{"formula": "bare Cu(111)", "case": "reaction AcOH → C2H3O2* + H* (by C-H scission; AcOH = acetic acid), 0.88 nm² cell, gas at 10 Pa", "xc": "transition-state theory on optB88-vdW//r2SCAN+rVV10", "remark": "r2SCAN+rVV10 missed its lab check on sticking probabilities; assumes that the H is carried off; with estimated vibrations", "log10 of the site-normalized net reaction rate in s⁻¹ at 150 °C, with competing channels neglected": -8.3, "log10 of the site-normalized net reaction rate in s⁻¹ at 250 °C, with competing channels neglected": -6.5, "log10 of the site-normalized net reaction rate in s⁻¹ at 350 °C, with competing channels neglected": -5.3, "log10 of the site-normalized net reaction rate in s⁻¹ at 450 °C, with competing channels neglected": -4.3}